First-principles data

Within PBEsol, orthorhombic PdCu5Zn6 (010) (Cmmm) (11.4 Å film) is found to have a DOS within ~0.2 eV of E_F of 0.364 states/eV per atom. A (100) film of SrZnAsF (about 8 Å thick, with Sb for the outermost As) was studied in vdW-DF2, where its ionization potential (IP) equals 3.50 eV. Within HSE06, a La substitutional on Sr (LaSr) in rhombohedral Sr2AsI (R-3m) (1 in 14) is found to have a theoretical maximum gap around the Fermi energy of 2.033 eV and a theoretical E_gap (HOMO-LUMO) of 0.000 eV. trigonal In2BNP2 (P3m1) was studied in PBEsol, where its DOS within ~0.4 eV of E_F equals 0.106 states/eV per atom. Within HSEsol, monoclinic K2HgCl4 (001) (C2/m) (6.9 Å film) is found to have an ionization potential (IP) of 6.88 eV. Within HSE06+D3(BJ), triclinic CdSnO2 (P1) is found to have a theoretical maximum gap around the Fermi energy of 2.040 eV and a theoretical E_gap (HOMO-LUMO) of 2.040 eV. Within PBEsol, tetragonal Mg4YPt5 (101) (P4/mmm) (9.8 Å film) is found to have a DOS within ~0.2 eV of E_F of 0.342 states/eV per atom. A Sb substitutional on Si (SbSi) (next to 6 Ni and 2 Si) in monoclinic PtNi3Si4 (P21/m) (1 in 16) was studied in vdW-DF-cx (remark: doubtful: it includes the strain energy of another functional's geometry), where its substitutional energy equals 1.61 eV. TaV5 (P2/m) was studied in PBEsol, where its cell volume per atom equals 13.8 Å^3/atom. Within PET-OMat-S (machine-learned potential), orthorhombic Co2Ni3As2 (110) (Ibam) (10.0 Å film) is found to have a surface energy of 1.32 J/m^2. rhombohedral RbWCl6 (11-20) (R-3m) (9.5 Å film) was studied in r²SCAN, where its DOS within ~0.2 eV of E_F equals 1.503 states/eV per atom. Al substituting for Ga (site 2 of 2) in Sc9Ga3O2 (P-3m1) (1 in 6) was studied in HSE06, where its substitutional energy equals 0.29 eV. A neutral N vacancy (site 6 of 7) in Ga2Al6N7P (P3m1) (48-atom cell, from the pure elements) was studied in PBEsol, where its energy of formation equals 5.07 eV. tetragonal Ru4Rh5 (110) (I4/mmm) (11.3 Å film) was studied in optB88-vdW (remark: doubtful: it includes the strain energy of another functional's geometry), where its surface energy equals 3.23 J/m^2. A neutral Pd vacancy (site 3 of 4) in CaZr2Pd9 (P4/mmm) (24-atom cell) was studied in r²SCAN, where its DOS within ~0.4 eV of E_F equals 0.301 states/eV per atom. Within HISS+SOC, the (010) surface of Ag2HgGeS3Se (Cm) (15.9 Å film) is found to have an EA of 4.89 eV. Within HSE06, perovskite YbCoO3 (100) (10.8 Å film) (remark: doubtful: it includes the strain energy of another functional's geometry) is found to have a surface energy of 1.84 J/m^2. A neutral Zr-on-Fe antisite in FeZrAs2 (P4/nmm) (32-atom cell) was studied in r²SCAN, where its DOS within ~0.4 eV of E_F equals 0.581 states/eV per atom. Within LDA, Hf substituting for Zr in half-Heusler ZrPdGe (F-43m) (1 in 8) (remark: doubtful: it includes the strain energy of another functional's geometry) is found to have a substitutional energy of 0.20 eV. An As substitutional on Sc (AsSc) in thortveitite (Sc2Si2O7) (1 in 8) was studied in DD-r2SCANH, where its theoretical maximum gap around the Fermi energy equals 6.727 eV and its theoretical E_gap (HOMO-LUMO) equals 6.727 eV. Within HSE06, N substituting for C in GeSiCSn (I212121) (1 in 8) is found to have a theoretical maximum gap around the Fermi energy of 0.459 eV and a theoretical E_gap (HOMO-LUMO) of 0.000 eV. Within r2SCAN+SOC, orthorhombic CuSn2 (001) (Pnma) (17.6 Å film) is found to have a DOS within ~0.2 eV of E_F of 0.376 states/eV per atom. Sc5Sb3PSe (Cm) was studied in PBEsol, where its ΔH_f equals -1.21 eV per atom. Within PBEsol, a Li substitutional (LiIn) in body-centered tetragonal In (1 in 32) is found to have a substitutional energy of -0.50 eV.